MgCd2Se2S (Cmc21); HSE06; optical permittivity ε_opt: 5.07; index of refraction (n): 2.25; birefringence: 0.018; R (below E_g): 0.148; electronic polarizability: 21.7 Å³ per formula unit
MgCo2O4 (Fd-3m); r2SCAN+U; optical permittivity ε_opt: 5.20; ionic dielectric constant ε_ion: 3.20; index of refraction (n): 2.28; birefringence: 0.000; R (below E_g): 0.152; electronic polarizability: 9.21 Å³ per formula unit
AuInTi (F-43m, No. 216); r²SCAN; optical permittivity ε_opt: 24.7; ionic dielectric constant ε_ion: 4.38; index of refraction (n): 4.97; birefringence: 0.000; R (below E_g): 0.442; electronic polarizability: 13.2 Å³ per formula unit
B4CuO10Y2 (P2_1/c, No. 14); HSE06; optical permittivity ε_opt: 3.46; index of refraction (n): 1.86; birefringence: 0.051; R (below E_g): 0.090; electronic polarizability: 16.6 Å³ per formula unit
N3Sr2V (C2/c, No. 15); r²SCAN; optical permittivity ε_opt: 6.10; ionic dielectric constant ε_ion: 12.1; index of refraction (n): 2.47; birefringence: 0.194; R (below E_g): 0.180; electronic polarizability: 14.5 Å³ per formula unit
In2HfTeO8 (Cmmm); r²SCAN; optical permittivity ε_opt: 4.19; ionic dielectric constant ε_ion: 15.3; index of refraction (n): 2.05; birefringence: 0.164; R (below E_g): 0.118; electronic polarizability: 18.5 Å³ per formula unit
AlBaF7Mn (C2/c, No. 15); r2SCAN+U and HSE06; optical permittivity ε_opt: 2.23; ionic dielectric constant ε_ion: 9.16; index of refraction (n): 1.49; birefringence: 0.005; R (below E_g): 0.039; electronic polarizability: 8.97 Å³ per formula unit
BaMn2Si2O7 (C2/c); r2SCAN+U and HSE06; optical permittivity ε_opt: 2.95; ionic dielectric constant ε_ion: 7.24; index of refraction (n): 1.72; birefringence: 0.029; R (below E_g): 0.070; electronic polarizability: 15.6 Å³ per formula unit